Calculated properties

Task: estimate the HSE06 on r2SCAN geometries result for a Zn atom (neighbours O at 1.94, 1.94, 1.99 and 2.05 Å; H at 2.13 Å; nearest metal Zn at 2.81 Å; 2.13 Å from the defect) at interstitial H (charge 0; as H on metal; nearest metals Zn at 1.8 Å, Zn at 2.1 Å, In at 2.6 Å, Zn at 2.8 Å and In at 3.1 Å) in amorphous InGaZnO4 (cooled at 3 K/ps) (remark: a learned potential made the glass; the structure isn't a minimum in HSE06; the isotropic part lacks core polarization; this form is never the stable one in HSE06).
Answer: ⁶⁷Zn isotropic hf coupling -26.6 MHz, smallest-magnitude ⁶⁷Zn A-tensor principal component -23.0 MHz, ⁶⁷Zn hyperfine tensor eigenvalue of second-largest magnitude -27.5 MHz and largest-magnitude principal value of the ⁶⁷Zn hyperfine tensor -29.4 MHz

Task: estimate the PBEsol ΔSCF on r2SCAN+rVV10 geometries result for a C atom (bonded to 2 H, C and Al; C-C 1.54 Å, C-Al 2.00 Å; one of 2 alike) of intact adsorbed Al(iBu)3 on α-cristobalite SiO2(101) with 4.9 single silanols per nm² (coverage 0.61 per nm²) (remark: its lab check passed, but had no case like this).
Answer: C 1s core-level binding energy (CLBE, from the surface's pre-adsorption vacuum level, aligned to one measured peak) 288.44 eV

Task: estimate the RPBE//rev-vdW-DF2 result for the reaction Ru(C6H6)(tmm)(g) + 4 NH3(g) → Ru(s) + C6H6(g) + 4 HCN(g) + 7 H2(g) (tmm: trimethylenemethane) (remark: this method missed its lab check, putting depositions too far uphill).
Answer: reaction energy (electronic) 6.41 eV, ΔG_rxn (200 °C, each gas at 1 bar) 0.35 eV, ΔG_rxn (300 °C, each gas at 1 bar) -0.58 eV and ΔG_rxn (400 °C, each gas at 1 bar) -1.53 eV

Q: What does r2SCAN+rVV10 give for the etch step (*Si)2(*SiF)SiF + HF(g) → (*Si)(*SiF)SiF2 + *SiH (HF breaking the Si-Si back bond; biaxially strained by -2%) on (2×1) Si(100) with one fluorine atom chemisorbed on each atom of the surface dimers (1.14 nm² cell)?
A: The μ⊥(TS) − μ⊥(initial surface) per cell, positive toward the vacuum is 0.04 e Å, the transition-state Hirshfeld charge of the reacting fluorine atom is -0.06 e, the transition-state Hirshfeld charge of the reacting hydrogen atom is 0.10 e and the Δμz per cell (surface with adsorbed products − initial surface, z pointing out of the surface) is -0.03 e Å.

Q: What does RPBE//r2SCAN+rVV10 give for the reaction SiMe3(NMe2) → SiMe3* + NMe2* (dissociative adsorption) on bare monoclinic HfO2(-111) (1.31 nm² cell) (remark: not checked against measurements)?
A: The adsorption energy before reaction (negative if bound) is 0.31 eV, the reaction energy from separated reactants to product is 0.54 eV and the reaction energy relative to the separated reactants, product at the best site found is 0.27 eV.